Computed values

At the r2SCAN+rVV10 level, trimethoxy(propyl)silane adsorbed on hydroxylated m-ZrO₂(1̄11), bridging OH coverage 4.5 nm⁻² (lateral cell area: 1.33 nm²) (remark: includes a rearrangement of the surface) shows a change in the cell's dipole moment on adsorption (positive if its positive end points outward) of 0.11 e Å, a zero-point correction to the adsorption energy of 0.11 eV and a harmonic entropy of adsorption (250 °C, 1 bar) of -298 J/(mol K).